PBEsol on HSE06 geometries run on 4H-SiC, complex formed by phosphorus incorporated on the silicon sublattice and interstitial nitrogen, 4H, quasi-cubic Si site, q = +1, S = 1/2, approx. C1 symmetry finished: N↑ − N↓ summed over all C atoms = 0.77 electrons, N↑ − N↓ summed over all N atoms = 0.08 electrons, N↑ − N↓ summed over all P atoms = 0.02 electrons, N↑ − N↓ summed over all Si atoms = 0.13 electrons